crystal, symmetry, case, functional, result
ordered ZnS0.25Se0.5Te0.25, "P3m1, No. 156", +0.8% (0001) biaxial strain, GW (G₀W₀@PBE), calculated Eg^dir 1.230 eV
IrFe7O12, "C2/m, No. 12", -, r2SCAN, net magnetic moment μ 1.55 μ_B/atom